First-principles data

At the r²SCAN level, intermetallic V₂Mo₂Al₃ (R3̄m) shows a unit-cell parameter a of 4.342 Å, a cell length c of 18.58 Å, a crystallographic density Dx of 6.151 g/cm^3, a nearest-neighbor distance averaged over all atoms of 2.593 Å and a separation of the closest pair of atoms of 2.560 Å.
According to GGA-PBEsol, a tantalum digermanide(112̄0) slab (P6₂22) (6.6 Å thin film) has a N(E) within ~0.2 eV of EF of 0.501 states/eV per atom.
According to HSE, RbSnCl2I (P-1) has an E_f of -1.35 eV per atom.
According to HISS+SOC, InGa₃P₃Sb (P3m1) has a calculated band gap Eg of 0.28 eV.
At the HSE level, the point defect As_Sn (site 3 of 6) in SiSn (Pm) (site fraction 1/12) (remark: doubtful) shows a substitution energy E_sub of -0.08 eV.
At the MACE-MPA-0 (machine-learned potential) level, the (100) surface of titanium tantalum nitride Ti₄TaN₄ (I4/m) (10.0 Å thin film) shows a surface formation energy of 2.05 J m⁻².
According to PET-OMAD-S (machine-learned potential), a neutral C vacancy (site 2 of 2) in Y3MoC3 (Cmcm) (28-atom cell, from the pure elements) has a defect formation energy of 1.20 eV.
According to HSE, the (100) surface of manganese cobalt aluminum boride Mn₂CoAl₂B₂ (Cmmm) (7.1 Å thin film) has a calculated band gap Eg of 0.00 eV.
According to DFT-LDA, an intermetallic Ag₆ZnGa₅(010) slab (C2/m) (13.1 Å thin film) has a N(E) within ~0.2 eV of EF of 0.339 states/eV per atom.
At the r²SCAN level, the point defect v_O⁰ (next to 1 Ta and 1 Ti) in potassium titanium tantalum oxide K₃TiTa₂O₉ (P3̄m1) (supercell size: 30 atoms) shows a N(E) within ~0.4 eV of EF of 0.000 states/eV per atom.
According to r²SCAN, the point defect Ru_Co (site 1 of 2) in Mn₂IrCo₂PtAl₂ (P4̄m2) (site fraction 1/8) has a substitution energy E_sub of -0.05 eV.
At the GGA-PBEsol level, an intermetallic Mg₂Hf₂Pt₃(101̄1) slab (R3̄m) (7.8 Å thin film) shows a calculated band gap Eg of 0.00 eV.
According to r²SCAN, Ni substituting for In in InN (F-43m) (3.7% Ni) (remark: doubtful: the moment doesn't fit the electron count, so bands are partly filled on this k-mesh) has a total magnetization of the cell of 2.75 μB and a maximum atom-resolved spin moment of 1.737 μB.
According to HSE, a Cs₂Rb₂OAt₂(100) slab (I4/mmm) (14.2 Å thin film) has a nearest-neighbor distance averaged over all atoms of 3.092 Å, an extent of the slab's atomic coordinates along the surface normal of 11.63 Å and a separation of the closest pair of atoms of 2.699 Å.
According to PET-OMAD-S (machine-learned potential), the point defect v_Rh⁰ in lanthanum ruthenium rhodium arsenide LaRuRhAs₂ (I4̄m2) (25-atom supercell, referenced to the pure elements) (remark: doubtful: it relaxed to a cell whose proportions differ from the given one's by over 8%) has a defect formation energy of 0.34 eV.
According to r²SCAN, the point defect v_Hf⁰ (site 2 of 3) in intermetallic Hf₅Ga₆ (Cmmm) (supercell size: 44 atoms) has a N(E) within ~0.4 eV of EF of 0.465 states/eV per atom.